Computed values

We ran r2SCAN+U on triclinic CaMn2(P2O7)2 (space group No. 1) and found that its magnetic moment is 0.38 μB/atom.

When AgSbCl6 (space group C2/m) is calculated with r2SCAN + SOC, the valence spin splitting is 0.00 meV, the valence spin splitting coefficient α is 0.00 eV Å, the conduction spin splitting is 0.00 meV and the conduction spin splitting coefficient α is 0.00 eV Å.